Calculated properties

Compound, Case, Theory, Remark, d_min(Zn–O) [Å], Zn-O bond length (max) [Å], d(Zn–N_ads) [Å]
bare wurtzite ZnO(10-10) surface, "surface Zn atom (bonded to 3 O, and to N of the adsorbate; 0.1 Å above the adsorbate-free surface's top heavy atom; one of 2 alike) beside the adsorbed product of the step ZrCp(NMe2)3 → Zr(C5H5)(NMe2)2* + NMe2*, surface coverage 0.75 nm⁻²", r2SCAN+rVV10, the product may have lower forms, 1.93, 2.05, 2.06